Computed values

Crystal; Case; Method; Remark; DOS near EF (about ±0.2 eV) [states/eV per atom]
SnAs; (100) thin film, ~8 Å thick, outermost Sn replaced by Pb; r²SCAN; doubtful; 0.241